Simulation summary

| compound | space group | method | current-weighted average electron MFP ⟨ℓ⟩ at room temperature [nm] | spin polarisation of the current towards the majority spin [%] |
|---|---|---|---|---|
| zirconium iron silicide (Zr$_2$Fe$_3$Si) | P6$_3$/mmc, #194 | DFT-PBEsol | 5.0 | 9 |